Simulation summary

* MoO2Cl(ads) on O-precovered Mo(110) with an O areal density of 8.0 × 10^14 cm⁻², 1.12 nm² cell: RPBE//rev-vdW-DF2 (remark: the same calculation in rev-vdW-DF2 missed its lab check on clean surfaces; the layer rearranges into a higher form than its reference, and a lower one may exist; an adsorbed state may be short-lived) change in E_ads with respect to the pristine surface (positive = less strongly bound) 1.22 eV
* PF3 adsorbed on Ru(0001) precovered with 2.5 I per nm², 1.59 nm² cell: rev-vdW-DF2 (remark: this method missed its lab check on clean surfaces; the layer rearranges into a lower form than its reference; the search may have missed a lower arrangement of the layer; the clean surface's cell may differ in width) change in E_ads with respect to the pristine surface (positive = less strongly bound) -0.06 eV